Task: estimate the rev-vdW-DF2 result for the CCHC(CC)CHCHCC adsorbate on Ru(0001).
Answer: minimum adsorbate–surface C–Ru distance 1.97 angstrom and longest C-C bond length in the adsorbate 1.48 angstrom